{"formula": "Sc5Bi4S", "sg": "I4/mmm", "xc": "HSEsol", "average volume per atom [Å³/atom]": 24}
{"formula": "W3S2", "sg": "#139", "xc": "optB88-vdW", "average volume per atom [Å³/atom]": 17}
{"formula": "Cs2NaTiCl6", "sg": "#225", "case": "under 6 GPa", "xc": "GGA-PBEsol", "average volume per atom [Å³/atom]": 23}
{"formula": "Ti2Rh4Ni2B", "sg": "#139", "case": "uniaxial strain ε = -1% along [110]", "xc": "GGA-PBEsol", "average volume per atom [Å³/atom]": 12}